amorphous In-Zn oxide (In:Zn = 1:3), metal atom (of those within 4 Å) whose 1s level changes most at an O vacancy (charge +2) by r2SCAN (remark: such values missed their lab check; a learned potential made the glass; some sites include a lasting rearrangement of the glass) -> mean absolute ⁶⁷Zn quadrupolar coupling constant C_Q over 31 sites where that atom is Zn 41.5 MHz, smallest magnitude of C_Q = e²qQ/h for ⁶⁷Zn among 31 sites where the species is Zn 14.5 MHz, ⁶⁷Zn NMR quadrupolar coupling magnitude abs(C_Q), highest of 31 Zn sites 63.2 MHz, variability (1 SD) in the magnitude of the ⁶⁷Zn QCC (C_Q) across 31 Zn-occupied sites 15.8 MHz, mean magnitude of the nuclear quadrupole coupling constant C_Q of ⁶⁷Zn over the 18 sites bonded to 3 O 53.9 MHz, mean magnitude of the nuclear quadrupole coupling constant C_Q of ⁶⁷Zn over the 13 sites bonded to 4 O 24.2 MHz